Calculated properties

GaAs(110) surface carrying 5.9 adsorbed bromine atoms per nm², with no adsorbates beforehand, reaction 1/2 Br2(g) → Br(surface), 1.35 nm² cell by HSE06//r2SCAN+rVV10 (remark: r2SCAN+rVV10 missed its lab check on metals; a rebuilt layer, which a real surface needn't reach) -> mean reaction energy (from zero up to this coverage) -1.46 eV, mean reaction energy (from 4.4 per nm² up to this coverage) -1.60 eV
clean Rh(100) surface after uptake of 10.5 Br atoms/nm², reaction Br(g) → Br(surface), 1.15 nm² cell by RPBE//r2SCAN+rVV10 (remark: r2SCAN+rVV10 missed its lab check; a rebuilt layer, which a real surface needn't reach; r2SCAN+rVV10's magnetism here may be an artefact) -> mean reaction energy (from zero up to this coverage) -2.14 eV
originally bare (1-102) face of alpha-Al2O3 after uptake of 4.1 HBr molecules per square nanometer, reaction HBr(g) → HBr(surface, split or whole), 1.22 nm² cell by HSE06//r2SCAN+rVV10 (remark: not checked against measurements) -> mean reaction energy (from zero up to this coverage) -1.71 eV, mean reaction energy (from 1.6 per nm² up to this coverage) -1.68 eV
dimerized Ge(100)-(2×1) surface with one H per dimer atom, after 18.8 O/nm² are adsorbed, reaction H2O(g) → O(surface) + H2(g), 1.28 nm² cell by r2SCAN+rVV10 (remark: this method missed its lab check on metals; a rebuilt layer, which a real surface needn't reach) -> mean reaction energy (from zero up to this coverage) -0.22 eV